Simulation summary

Within transition-state theory on RPBE//r2SCAN+rVV10, the etch step (*O)3SiF + CF4(g) → (*O)2SiF2 + *OCF3 (CF4 breaking the Si-O back bond) on α-cristobalite SiO2(101) slab terminated by 4.9 single Si–OH groups per nm² of surface (1.63 nm² surface cell) (remark: r2SCAN+rVV10 missed its lab check on barriers) is found to have a log10 of the rate of crossing the barrier in s⁻¹ (from the gas at 1 Torr, per free site, 25 °C) of -64.0, a log10 of the rate of crossing the barrier in s⁻¹ (from the gas at 1 Torr, per free site, 250 °C) of -35.6 and a log10 of the rate of crossing the barrier in s⁻¹ (from the gas at 1 Torr, per free site, 600 °C) of -20.3.